First-principles data

We ran r²SCAN molecular dynamics on one impact of a neutral 25 eV Kr atom on a-SiO₂ with 1.4 free OH/nm² (incident along the normal, aimed at a point 0.1 Å from the highest Si atom, on a line that passes 1.28 Å from O at the top and 1.96 Å from H 0.1 Å above the top, slab at 0 K, depths below the host's highest atom, negative above it) (remark: the total energy wasn't well conserved; one trajectory, not a mean; a learned potential made the glass) and found that its potential energy gained by the system at time 405.5 fs is 9.29 eV. When a substitutional yttrium impurity at the hafnium site adjacent to a substitutional aluminum impurity at the hafnium site (YHf–AlHf) in o-hafnium(IV) oxide [Pca2₁] (most stable configuration of each charge state) is calculated with HSE06 (remark: its two charges lie on unlike sites or axes; not checked against measurements), the E(0/-2) - E_VBM is 1.48 eV, the pressure coefficient of the (0/-2) transition level relative to the valence band maximum is -6 meV/GPa and the rate of change with pressure of EC − ET for the (0/-2) level is 15 meV/GPa.